Calculated properties

HSE06 + Boltzmann transport with a constant mean free path run on hexagonal Laves phase CaMg2, r2SCAN structure (remark: the same calculation in r2SCAN missed its lab check) finished: apparent carrier density from the size of the mean Hall coefficient at 295 K = 2.04 ×10²² cm⁻³, Hall mobility at 295 K per nm of mean free path = 1.82 cm²/(V s)
HSE06 ΔSCF on r2SCAN geometries run on amorphous Ga-Zn oxide (Ga:Zn = 1:5), O atom (neighbours Zn at 1.92 Å (which has 4 O), Zn at 1.97 Å (4 O), Ga at 1.99 Å (5 O), Zn at 2.08 Å (4 O)), defect-free, quenched sample 1 (remark: not checked against measurements; a learned potential made the glass) finished: core-level O 1s binding-energy shift (relative to its element's mean in the defect-free film) = -0.18 eV
LAK on r2SCAN geometries run on amorphous In-Ga-Zn oxide (In:Ga:Zn = 3:1:2), Ga atom (bonded to 4 O; 3.59 Å from the defect) at interstitial H (charge +1; as a hydroxyl; nearest metals In at 2.6 Å, In at 2.7 Å, Ga at 2.9 Å, In at 3.0 Å and Ga at 3.1 Å) (remark: such values missed their lab check; a learned potential made the glass) finished: quadrupole coupling C_Q of ⁷¹Ga = 10.7 MHz
r2SCAN run on Cu (copper) (#225), in tension along [100], other stresses relaxed (remark: past the first instability in r2SCAN) finished: volume change (at 25% tensile strain) = 11.5 %, volume change (at 25.6% tensile strain) = 12.0 %, volume change (at 26.2% tensile strain) = 12.4 %, volume change (at 27.5% tensile strain) = 13.2 %, volume change (at 30% tensile strain) = 15.1 %, volume change (at 32.5% tensile strain) = 16.8 %
B3LYP-D4/C-PCM run on TS1 for Ta–O cleavage by H2SO4 in the Ta2O5 cluster model TaO(OH)2-OTaO(OH)2 in aqueous solution, 3 further explicit waters, etchant at 1 mol/L, its parts already together, a path on which the metal first binds the new group; at this point: Ta-O forms and H transfer finished: Ta-O distance (bond to the leaving group) = 1.904 Å, magnitude of the imaginary frequency = 49 cm-1, Ta-O distance (forming bond) = 3.179 Å, angle between the forming bond and the bond to the leaving group = 75 degrees
B2GP-PLYP-D3(BJ)//ωB97X-D3(BJ) run on gas-phase dissociative electron attachment e⁻ + GeHEt → GeH + C2H5⁻ (remark: not checked against measurements) finished: thermochemical threshold energy at 0 K = 2.85 eV
r2SCAN run on Si (elemental silicon) (#227), ordered alloy with Pb on 1 of 16 Si sites, neutral Si15Pb cell of symmetry F-43m, in tension along [111], other stresses relaxed finished: transverse strain (perpendicular to the load and to [1-10], at 1% tensile strain) = -0.2 %, transverse strain (perpendicular to the load and to [1-10], at 2.5% tensile strain) = -0.4 %, transverse strain (perpendicular to the load and to [1-10], at 5% tensile strain) = -0.8 %, transverse strain (perpendicular to the load and to [1-10], at 7.5% tensile strain) = -1.1 %, transverse strain (perpendicular to the load and to [1-10], at 10% tensile strain) = -1.3 %, transverse strain (perpendicular to the load and to [1-10], at 12.5% tensile strain) = -1.5 %
ωB97M-V/SMD//B3LYP-D4 run on intermediate in the aqueous cleavage of the Ge-Si bond of Ge(SiH3)(OH)2-SiH3 (a cluster model of SiGe) by water (helped by H3PO4), 3 further explicit waters, etchant at 1 mol/L, direct path with no adduct; at this point: with the bond broken and a new group on the center finished: intrinsic atomic orbital charge on the central Ge = 1.33 e, intrinsic atomic orbital charge on the leaving Si = -0.25 e
r2SCAN run on β-Ga2O3 (C2/m), Al on Ga's site next to interstitial O, in its lowest form at each charge (remark: not checked against measurements) finished: transition level above valence band (+1/0) = 0.63 eV, pressure coefficient of the transition level's height above the valence band (+1/0) = -4 meV/GPa, pressure coefficient of the transition level's depth below the conduction band (+1/0) = 49 meV/GPa
ωB97M-V//ωB97X-D3(BJ) run on gas-phase dissociation InH2(NEtMe)⁻ → InH(NEtMe) + H⁻ (remark: not checked against measurements) finished: dissociation energy at 0 K = 2.76 eV
r2SCAN ΔSCF on r2SCAN+rVV10 geometries run on bare (0001)-oriented ruthenium surface, C atom (in C5H16NSi2; bonded to 3 H and Si; one of 5 alike) of reacted SiMe3(NHSiMe3) (split into C5H16NSi2 (on Ru) and CH3 (on Ru)), coverage 0.99 per nm² (remark: its lab check passed, but had no case like this; other products may be lower) finished: core-level C 1s binding energy (from the Fermi level, calibrated to one measured line) = 283.98 eV
LDA run on tetragonal (P42/nmc) ZrO2 with Si on 6.25% of the cation sites and Ti on 6.25% of the cation sites, stress-free, one quasi-random Zr28Si2Ti2O64 cell (remark: not checked against measurements; the cell is held, and may deform if free) finished: mean optical permittivity = 5.55
HSE06 on r2SCAN geometries run on InGaZnO4 (amorphous, low density, 4.75 g/cm³), In atom (neighbours O at 2.06, 2.12 and 2.12 Å; nearest metal Zn at 3.10 Å; 1.82 Å from the defect) with the most spin in its sphere at an O vacancy (charge +1; the missing O was bonded to 1 In, 1 Ga and 1 Zn; nearest metals In at 1.8 Å, Zn at 2.0 Å, Ga at 2.8 Å, In at 3.6 Å and Zn at 4.0 Å) (remark: a learned potential made the glass; this form is never the stable one in HSE06) finished: net s spin on the atom (in its PAW sphere) = 0.153 electrons, net p spin on the atom (in its PAW sphere) = 0.105 electrons, net d spin on the atom (in its PAW sphere) = 0.005 electrons
r2SCAN+rVV10 run on W (110), bare, reaction MoO2Cl2 → MoO2Cl* + Cl* at a full inhibitor layer of dichlorodimethylsilane (bound by SiMe2Cl2 → SiC2H6* + 2 Cl*; 2.0 per nm²), less one molecule per cell,, 1.48 nm² cell (remark: not checked against measurements) finished: reaction energy (from the separated reactants to the adsorbed products) = -4.54 eV
HSE06 run on H_i (intralayer) in free-standing monolayer 1T-PtSe2 (remark: such sites, shapes and spins missed their lab check) finished: Bader charge of the H atom (charge 0) = 0.00 e, net spin moment (charge -1) = 0.0 μB, distance from the H atom to its nearest neighbour, Pt (charge -1) = 1.63 Å, Bader charge of the H atom (charge -1) = 0.08 e
harmonic transition-state theory on optB88-vdW//rev-vdW-DF2 run on AlCl2(ads) → AlCl(ads) + Cl(ads) on CoAl(110) with mixed Al/Co termination (remark: the same calculation in rev-vdW-DF2 missed its lab check on barriers) finished: log10 of the forward rate constant in s⁻¹ (200 °C) = 10.4, log10 of the forward rate constant in s⁻¹ (300 °C) = 10.8, log10 of the forward rate constant in s⁻¹ (400 °C) = 11.0, log10 of the backward rate constant in s⁻¹ (300 °C, per site at unit coverages) = 8.7
transition-state theory on r2SCAN+rVV10 run on amorphous SiO2 with 4.1 OH per nm², reaction [C4H9O3P]H* + MoCl5 → [C4H9O3P]MoCl4* + HCl at a full inhibitor layer of butylphosphonic acid (bound by BuPO3H2 + OH* → PC4H10O3* + H2O; 3.4 per nm²), 1.45 nm² cell, gas at 10 Pa (remark: not checked against measurements; an unconfirmed saddle; one patch of a glass that a learned potential made; the slab has a lower form; with estimated vibrations) finished: Arrhenius activation energy of the reaction from the adsorbed state (400 °C) = 0.58 eV, log10 of the prefactor of the reaction from the adsorbed state in s⁻¹ (400 °C) = 12.2, log10 of the rate constant of the reaction from the adsorbed state in s⁻¹ (400 °C) = 7.9, log10 of the reaction probability per collision (400 °C) = -4.6
scalar-relativistic CCSD(T) run on free pair of neutral rhenium and gold atoms, lowest electronic state found, classical scattering by the repulsive part of the potential, by centre-of-mass energy (remark: not checked against measurements; less sure, as one determinant describes the pair poorly) finished: momentum-transfer cross section (at 100 eV) = 5.57 Å², momentum-transfer cross section (at 300 eV) = 3.72 Å²
RPBE on rescaled r2SCAN geometries run on RhSi (rhodium monosilicide) (#62), N trapped at a vacancy of Si, N next to 2 Si and 3 Rh (remark: not checked against measurements) finished: binding energy of interstitial N to the vacancy (positive if they attract, without zero-point energy) = 0.94 eV, binding energy of interstitial N to the vacancy (positive if they attract, with zero-point energy from r2SCAN) = 0.98 eV
r2SCAN run on TiSi2 (Fddd), free-standing 0.21 nm thick (001) film, with a the shortest axis and c the longest, 1 atomic layer (remark: this method missed its lab check on elements' work functions; magnetic here, unlike the bulk, perhaps spuriously) finished: work function = 4.08 eV
HSE06 ΔSCF on r2SCAN geometries run on amorphous indium gallium zinc oxide with an atomic ratio of In:Ga:Zn = 4:1:1, In atom (neighbours O at 2.13, 2.22, 2.25, 2.27 and 2.36 Å; H at 1.91 Å; nearest metal Ga at 3.17 Å; 1.91 Å from the defect) at an O vacancy holding one H (charge +1; as H on metal; the missing O was bonded to 3 In and 1 Ga; nearest metals In at 2.1 Å, Ga at 2.2 Å, In at 2.3 Å, In at 2.7 Å and Zn at 3.0 Å) (remark: not checked against measurements; a learned potential made the glass; without the cell's charged background, about 0.2 eV higher per unit of positive charge) finished: core-level In 3d binding-energy shift (relative to its element's mean in the defect-free film) = 0.52 eV
HSE06 on r2SCAN geometries run on Nb4N3 (#139), vacancy-assisted copper migration, on Nb's site, paired with a vacancy of Nb (remark: not checked against measurements; a hybrid on so coarse a k-mesh is unreliable in a metal; activation energies built on it missed their lab check) finished: migration barrier (within the (001) plane) = 3.96 eV
scalar-relativistic MP2 run on free pair of neutral lanthanum and hafnium atoms, lowest electronic state found, relative to the separate atoms (remark: not checked against measurements) finished: interaction energy (0.4 Å apart) = 8580.7 eV, interaction energy (0.7 Å apart) = 1308.9 eV, interaction energy (0.8 Å apart) = 771.8 eV, interaction energy (0.9 Å apart) = 474.5 eV, interaction energy (1 Å apart) = 299.4 eV
rev-vdW-DF2//r2SCAN+rVV10 run on amorphous HfO2 with 6.7 OH per nm², reaction O-H* + Hf(MeCp)2Me2 → O-Hf(MeCp)2Me* + CH4 (Hf(MeCp)2Me2 = dimethylbis(methylcyclopentadienyl)hafnium) at a full inhibitor layer of bis(dimethylamino)dimethylsilane (bound by SiMe2(NMe2)2 + H* → SiC4H12N* + C2H7N; 1.7 per nm²), 1.19 nm² cell (remark: not checked against measurements; crowded by its periodic images; one patch of a glass that a learned potential made) finished: activation barrier (from the adsorbed state) = 1.90 eV